Crystal & Space group & Case & Functional & Remark & Result & experiment \\
\hline
scandium aluminate perovskite & Pnma & tin incorporated on the scandium sublattice, on 1 of 8 sublattice sites & BEEF-vdW & - & net spin moment of the cell 0.998 μB; largest spin moment on one atom 0.386 μB & - \\
InVSe2 & P-6m2 & (11-20) surface plane, thickness t = 6.6 Å & HSE06 & - & density of states within about 0.2 eV of the Fermi level 0.239 states/eV per atom & - \\
Ag2CdSiSe2Te2 & Fmm2 & - & PBEsol & - & density of states within about 0.4 eV of the Fermi level 0.088 states/eV per atom & - \\
rock-salt zirconium nitride & Fm-3m & - & optB86b-vdW & doubtful: it includes the strain energy of another functional's geometry & energy of formation -1.99 eV per atom & formation enthalpy = -87 kcal/mol, or -1.89 eV/atom (298 K) \\
Hf3ZrO8 & Amm2 & neutral oxygen monovacancy (site 4 of 6), vs. pure elements, 24 atoms/cell & r2SCAN & - & defect formation energy 6.54 eV & - \\
Bi2AsS2 & C2/m & (010) surface, 4.0 Å film & PBEsol & - & ionization potential 4.94 eV & - \\
Ti6Ru7Al16 & Fm-3m & neutral ruthenium monovacancy (site 1 of 2), 29-atom host supercell & WC & - & density of states within about 0.4 eV of the Fermi level 0.736 states/eV per atom & - \\
Rb2PdF5 & P4/mmm & neutral native fluorine interstitial, 32-atom host supercell & PBEsol+DMFT & - & largest lasting moment of a d shell in the paramagnet 0.365 μB; largest instantaneous moment of a d shell 1.123 μB & - \\